Simulation summary

When HfO2 (phase not stated) is measured, the band gap is 5.68 eV. According to LDA, polar orthorhombic HfO2 (Pca2_1) has a theoretical bandgap of 4.35 eV.
According to PBE+D3(BJ), In3PAs2 (11-20) (P3m1) (4.3 Å thick) has an E_vac − E_VBM of 5.11 eV.
At the SevenNet-0+D3(BJ) (machine-learned potential) level, a two-dimensional crystal of Zr2SnPtS8 (C2/m) (1L) shows a cleaving energy of 0.45 J/m2.
At the HSE06 level, ScAlN2 (P4/mmm) shows a theoretical largest eigenvalue gap in the neighborhood of the Fermi level of 1.802 eV and a theoretical E_gap (HOMO-LUMO) of 1.802 eV.
At the LDA level, a (001)-oriented film of ZrPt (thickness of about 8 Å, with substitution of the outermost Pt by Ni) shows a near-Fermi-level density of states (DOS, window half-width ≈ 0.2 eV) of 0.962 states/eV per atom.
According to PBEsol, Ti3Co3Ge2Si (P-6) has a lattice parameter along the a axis of 6.032 Å, a lattice constant c of 3.726 Å, a D_calc of 6.985 g/cm³, an average nearest-neighbor distance of 2.396 Å and an avg. distance from Ti to its 15 NNs of 2.830 Å.
At the PBE+D3(BJ) level, a two-dimensional crystal of NbWSe4 (C2/m) (1L) shows an average nearest-neighbor distance of 2.552 Å, a z_max − z_min of the atomic positions of 3.437 Å, a lattice parameter along the a axis of 3.366 Å and a cell length b of 5.827 Å.
At the PBEsol level, zinc-blende AlP (F-43m) shows a mean atomic volume of 20.4 Å^3/atom.
When CoSi2 (Fm-3m) is measured, a = 5.365 Å (fluorite, 298 K). According to PBEsol, fluorite-type CoSi2 (Fm-3m) has a lattice parameter along the a axis of 5.327 Å.
According to PBEsol, Cr6Cu2CN (Fm-3m) has a bulk modulus K of 261 GPa.
According to PBE+D3(BJ), a two-dimensional crystal of NbMoSe4 (Cm) (2-layer) has an average nearest-neighbor distance of 2.546 Å, a z_max − z_min of the atomic positions of 9.643 Å and a mean spacing of neighbouring layers of 6.220 Å.
According to r²SCAN+D4, CdHgTe2 (110) (Pmc2_1) (11.9 Å thick) has an EA of 4.22 eV.
At the revPBE level, MgCdSn2O6 (Cm) (remark: doubtful: it includes the strain energy of another functional's geometry) shows a ΔH_mix relative to CdSnO3 (C2/m) and MgSnO3 (C2/m) of 10.34 meV atom⁻¹.
According to HSE06, ScNbSi2 (100) (Pmn2_1) (3.7 Å thick) (remark: doubtful: the step to a band edge, which was taken from another method's bands, may not hold here) has a theoretical min. direct gap of 0.279 eV.
At the LDA level, a sheet of H4MgMnO4 (remark: not the ground state) shows a maximum site-projected spin moment of 4.808 Bohr magnetons.
According to PBE, InGaAlP3 (010) (Imm2) (4.0 Å thick) has a surface formation energy of 0.57 J/m2.